Simulation summary

## ZnO (P63mc) at a doping level of 2.6×10²¹ cm⁻³ (6.25% substitution of Zn by Ge), periodic array of neutral dopants, undoped r2SCAN lattice, site symmetry m, no SOC
LAK on r2SCAN geometries results
remark: not checked against measurements
shift on doping of the fourth-lowest level into which the valence band edge splits: 0.284 eV
spectral weight of the fourth-lowest level into which the valence band edge splits: 9 %

## germanium (space group Fd-3m) with a substitutional oxygen concentration of 1.4×10²¹ atoms/cm³ (3.12 at.%), periodic array of neutral dopants, at the undoped r2SCAN lattice, site symmetry mm2, no spin-orbit coupling, conduction band edge taken at L
TASK on r2SCAN geometries results
remark: not checked against measurements; the host is distorted throughout the cell; another form is close in energy, and other methods may prefer it; its carriers are neither clearly free nor bound; the valence band edge is ill-defined
shift on doping of the fourth-lowest level into which the valence band edge splits: 0.774 eV
spectral weight of the fourth-lowest level into which the valence band edge splits: 25 %